DFT results

Formula, Symmetry, System, Method, Average nearest-neighbor distance [angstrom], Vertical distance between the film's topmost and bottommost nuclei [angstrom], Minimum atomic pair distance r_min [angstrom]
B2 CoAl, -, "(110)-oriented surface, d_slab = 8.1 Å", DFT (PBE), 2.443, 6.250, 2.413
NiAs-type NiTe, #194, "(101̄0)-oriented surface, d_slab = 10.3 Å", DFT (PBEsol), 2.577, 9.068, 2.524
orthorhombic La₄N₂S₃, #58, "(100)-oriented surface, d_slab = 10.2 Å", DFT (PBE), 2.526, 11.45, 2.274
orthorhombic CoNiGeSi, #26, "(010)-oriented surface, d_slab = 11.6 Å", DFT (PBEsol), 2.264, 10.33, 2.217